Task: estimate the r²SCAN+SOC result for the (0001) surface of MgSnP [R-3m] (9.1 Å film).
Answer: electron affinity 2.77 eV